Computed values

Task: estimate the r²SCAN+rVV10 result for Pm-3m LaZn(100) on Pm-3m FeCo(110).
Answer: work of separation W$_{sep}$ 3.11 J/m2, shortest distance across the interface 2.38 angstrom and ΔΦ (LaZn relative to FeCo) -0.931 eV